Simulation summary

Q: What does ωB97X-D3(BJ) give for gaseous Ga(tBu)2 (name: bis(tert-butyl)gallium)?
A: The ZPVE is 6.590 eV.

Q: What does ωB97X-D3(BJ) give for gaseous SeF6⁺ (doublet, in loosely held pieces, cation of: selenium hexafluoride)?
A: The ZPVE is 0.424 eV, the min. harmonic vib. freq. is 99 cm^-1 and the highest harmonic vibrational frequency is 870 cm^-1.

Task: estimate the ωB97X-D3(BJ) result for gaseous BMe2(SiCl3)⁺ (doublet, cation of: dimethyl(trichlorosilyl)borane).
Answer: ZPVE 2.231 eV

Task: estimate the ωB97X-D3(BJ) result for gaseous [(NbF5)2]⁺ (doublet, cation of: niobium pentafluoride dimer).
Answer: ZPVE 0.650 eV

Task: estimate the ωB97X-D3(BJ) result for gaseous BCl2I (name: dichloroiodoborane).
Answer: ZPVE 0.188 eV

Task: estimate the ωB97X-D3(BJ) result for gaseous PHMe2⁺ (doublet, cation of: dimethylphosphine).
Answer: ZPVE 2.282 eV

Task: estimate the ωB97X-D3(BJ) result for gaseous iBu (name: isobutyl radical).
Answer: ZPVE 3.191 eV

Task: estimate the ωB97X-D3(BJ) result for gaseous GeH(NH2)3⁺ (doublet, cation of: triaminogermane).
Answer: ZPVE 2.306 eV

Q: What does ωB97X-D3(BJ) give for gaseous ZnH(NiPr2) (name: (diisopropylamido)hydridozinc)?
A: The ZPVE is 5.488 eV.

Task: estimate the ωB97X-D3(BJ) result for gaseous RuCl2(CO)2⁺ (doublet, cation of: dicarbonyldichlororuthenium) (remark: a ground state's spin is unsure).
Answer: ZPVE 0.540 eV, min. harmonic vib. freq. 59 cm^-1 and highest harmonic vibrational frequency 2305 cm^-1

Q: What does ωB97X-D3(BJ) give for gaseous Mg(NEt2)(OH) (name: (diethylamido)(hydroxo)magnesium)?
A: The ZPVE is 4.093 eV.

Task: estimate the ωB97X-D3(BJ) result for gaseous PH2F (name: fluorophosphine).
Answer: ZPVE 0.541 eV

Q: What does ωB97X-D3(BJ) give for gaseous disilazane⁺ (doublet, cation of: disilazane)?
A: The ZPVE is 1.776 eV.

Task: estimate the ωB97X-D3(BJ) result for gaseous HfI⁺ (singlet, cation of: hafnium monoiodide).
Answer: ZPVE 0.016 eV and vibrational wavenumber in the harmonic approximation 263 cm^-1

Q: What does ωB97X-D3(BJ) give for gaseous ZrEtCl3 (name: trichloro(ethyl)zirconium)?
A: The ZPVE is 1.839 eV.

Q: What does ωB97X-D3(BJ) give for gaseous SbO(OH)⁺ (doublet, cation of: hydroxooxoantimony)?
A: The ZPVE is 0.413 eV.

Q: What does ωB97X-D3(BJ) give for gaseous Mo(NH3) (name: amminemolybdenum) (remark: a ground state's spin is unsure)?
A: The ZPVE is 1.001 eV, the min. harmonic vib. freq. is 214 cm^-1 and the highest harmonic vibrational frequency is 3617 cm^-1.

Task: estimate the ωB97X-D3(BJ) result for gaseous TaO2Br⁺ (doublet, cation of: bromodioxotantalum).
Answer: ZPVE 0.156 eV

Task: estimate the ωB97X-D3(BJ) result for gaseous nacnac⁻ (singlet, anion of: the neutral radical of the N,N'-dimethyl-2,4-pentanediiminato ligand).
Answer: ZPVE 5.170 eV

Q: What does ωB97X-D3(BJ) give for gaseous i-Si4H10⁺ (doublet, cation of: isotetrasilane)?
A: The ZPVE is 2.287 eV.

Q: What does ωB97X-D3(BJ) give for gaseous Si(SiH3)Cl2⁻ (singlet, anion of: dichloro(silyl)silicon)?
A: The ZPVE is 0.748 eV, the min. harmonic vib. freq. is 102 cm^-1 and the highest harmonic vibrational frequency is 2171 cm^-1.

Q: What does ωB97X-D3(BJ) give for gaseous SiFI3⁺ (doublet, cation of: fluorotriiodosilane)?
A: The ZPVE is 0.171 eV, the min. harmonic vib. freq. is 66 cm^-1 and the highest harmonic vibrational frequency is 972 cm^-1.

Q: What does ωB97X-D3(BJ) give for gaseous ZnEt(NCO)⁺ (doublet, cation of: ethyl(isocyanato)zinc)?
A: The ZPVE is 2.045 eV.

Q: What does ωB97X-D3(BJ) give for gaseous Cr(CO)3⁻ (sextet, anion of: tricarbonylchromium) (remark: a ground state's spin is unsure)?
A: The ZPVE is 0.603 eV, the min. harmonic vib. freq. is 35 cm^-1 and the highest harmonic vibrational frequency is 1989 cm^-1.

Q: What does ωB97X-D3(BJ) give for gaseous MnF3⁻ (sextet, anion of: manganese trifluoride)?
A: The ZPVE is 0.116 eV.

Task: estimate the ωB97X-D3(BJ) result for gaseous La(iPrCp)2 (name: bis(isopropylcyclopentadienyl)lanthanum).
Answer: ZPVE 9.198 eV

Q: What does ωB97X-D3(BJ) give for gaseous Se(OEt)2⁺ (doublet, cation of: diethoxoselenium)?
A: The ZPVE is 3.867 eV.

Task: estimate the ωB97X-D3(BJ) result for gaseous RuEt(CO)2 (name: dicarbonyl(ethyl)ruthenium).
Answer: ZPVE 2.208 eV

Q: What does ωB97X-D3(BJ) give for gaseous POI2⁻ (singlet, anion of: diiodooxophosphorus)?
A: The ZPVE is 0.144 eV.

Q: What does ωB97X-D3(BJ) give for gaseous SnMeF⁻ (doublet, anion of: fluoro(methyl)tin)?
A: The ZPVE is 0.974 eV, the min. harmonic vib. freq. is 91 cm^-1 and the highest harmonic vibrational frequency is 3110 cm^-1.

Q: What does ωB97X-D3(BJ) give for gaseous RhCp(CO)2 (name: dicarbonyl(cyclopentadienyl)rhodium)?
A: The ZPVE is 2.771 eV.

Task: estimate the ωB97X-D3(BJ) result for gaseous AsOCl2⁻ (singlet, anion of: dichlorooxoarsenic).
Answer: ZPVE 0.135 eV